{"compound": "cubic diamond (carbon)", "system": "point defect Mg_C, +1 charge state with 3 unpaired e⁻", "method": "HSE06 hybrid DFT", "remark": "from a small supercell, whose images affect the defect strongly", "Mg–C interatomic distance (4 closest C neighbours) [Å]": 1.85, "stretching force constant between magnesium and each of its 4 nearest carbon atoms [eV/Å²]": 21.4}